PtIrGe2Si2 in C2/m, #12 was studied in DFT (LDA), where its density of states within about 0.4 eV of the Fermi level equals 0.250 states/eV per atom.

The point defect Y_Cr^0 in CrMnYSi2 in I-4m2, #119 (25 atoms per supercell) was studied in DFT-r2SCAN, where its density of states within about 0.4 eV of the Fermi level equals 0.467 states/eV per atom, its spin polarisation near the Fermi level equals -10.77 %, its net spin moment of the cell equals 4.205 μB and its largest spin moment on one atom equals 3.438 μB.

The point defect O_N (next to 3 Nb and 3 Ta) in Nb4TaHfN6 in P-6m2, #187 (1 out of 24) was studied in DFT-HSE06, where its density of states within about 0.4 eV of the Fermi level equals 0.140 states/eV per atom.

In substituting for Sn in Mg2CoSn in P63/mmc (1 in 8) was studied in DFT-PBEsol, where its density of states within about 0.4 eV of the Fermi level equals 0.679 states/eV per atom.

Within HSE12s, the point defect V_P^0 (site 1 of 3) in Y6P5As in C2/m, #12 (36 atoms per supercell) is found to have a density of states within about 0.4 eV of the Fermi level of 0.152 states/eV per atom.

Within DFT (LDA), the point defect Si_As in GaNi5As in P4/mmm, #123 (1 out of 4) is found to have a density of states within about 0.4 eV of the Fermi level of 0.598 states/eV per atom.

The point defect Ge_Pd^0 in Pd3Sr2Ge in R-3m, #166 (24 atoms per supercell) was studied in r2SCAN+SOC, where its density of states within about 0.4 eV of the Fermi level equals 0.413 states/eV per atom.

Within BEEF-vdW, the point defect C_i^0 in Sn4AuNi in P4/mmm, #123 (24 atoms per supercell) is found to have a density of states within about 0.4 eV of the Fermi level of 0.447 states/eV per atom.

Within DFT-HSE06, the point defect V_Sc^0 in HfSc2Ca3As6 in C2/m, #12 (36 atoms per supercell) is found to have a density of states within about 0.4 eV of the Fermi level of 0.124 states/eV per atom.

Within rev-vdW-DF2, TaW3Mo4 in Pmmm is found to have a density of states within about 0.4 eV of the Fermi level of 0.477 states/eV per atom.

The point defect Zr_Hf^0 in RhRuZrHf in F-43m, #216 (32 atoms per supercell) was studied in DFT-r2SCAN, where its density of states within about 0.4 eV of the Fermi level equals 0.736 states/eV per atom.

A neutral Sb vacancy (5-fold site) in Ba2Pd4SnSb3 in P-4m2 (30-atom cell) was studied in r2SCAN+SOC, where its density of states within about 0.4 eV of the Fermi level equals 0.451 states/eV per atom.

Within SOGGA11, Au substituting for Cu in ZrRhCuSi2 in I-4m2 (1 in 5) is found to have a density of states within about 0.4 eV of the Fermi level of 0.516 states/eV per atom.

AlTa3C2 in P63/mmc, #194 was studied in OFR2, where its density of states within about 0.4 eV of the Fermi level equals 0.193 states/eV per atom.

Within r2SCAN+SOC, Sn4NiPd2 in R-3m, #166 is found to have a density of states within about 0.4 eV of the Fermi level of 0.365 states/eV per atom.

Within DFT-r2SCAN, the point defect Cl_S in TiS in P-6m2, #187 (1 out of 27) is found to have a density of states within about 0.4 eV of the Fermi level of 0.283 states/eV per atom.

Within DFT-PBEsol, AgAu4Nb in P4/mmm, #123 is found to have a density of states within about 0.4 eV of the Fermi level of 0.494 states/eV per atom.

BiPd6Sc in P4/mmm, #123 was studied in DFT-PBEsol, where its density of states within about 0.4 eV of the Fermi level equals 0.393 states/eV per atom.

The point defect Pb_Ga (site 1 of 3) in GaFe in R-3m, #166 (1 out of 13) was studied in HISS, where its density of states within about 0.4 eV of the Fermi level equals 0.214 states/eV per atom, its spin polarisation near the Fermi level equals -6.54 %, its net spin moment of the cell equals 31.65 μB and its largest spin moment on one atom equals 2.869 μB.

AuCo3N in Pm-3m, #221 was studied in DFT (LDA), where its density of states within about 0.4 eV of the Fermi level equals 1.125 states/eV per atom, its spin polarisation near the Fermi level equals -59.35 %, its largest spin moment on one atom equals 1.285 μB, its magnetocrystalline anisotropy (positive for an easy axis) equals 0.000 meV/atom, its magnetocrystalline anisotropy per volume (positive for an easy axis) equals 0.000 MJ/m³ and its orbital moment of the most magnetic element equals 0.029 μB.

Within DFT-PBEsol, the point defect V_La^0 in ZnPt2LaSi in P4/nmm, #129 (30 atoms per supercell) is found to have a density of states within about 0.4 eV of the Fermi level of 0.617 states/eV per atom.

Within TM, the point defect S_i^0 in In4SnMnS8 in R3m, #160 (28 atoms per supercell) (remark: not the ground state) is found to have a density of states within about 0.4 eV of the Fermi level of 0.212 states/eV per atom, a spin polarisation near the Fermi level of -68.37 %, a net spin moment of the cell of 4.085 μB and a largest spin moment on one atom of 2.468 μB.

Within DFT-r2SCAN, Mg substituting for Co in TiCoSi in P-62m (1 in 9) is found to have a density of states within about 0.4 eV of the Fermi level of 0.630 states/eV per atom.

Within DFT-r2SCAN, TlCoF6 in R-3 (remark: doubtful: the run may have ended in a false, metastable or unconverged electronic or spin state) is found to have a density of states within about 0.4 eV of the Fermi level of 0.337 states/eV per atom and a spin polarisation near the Fermi level of -99.85 %.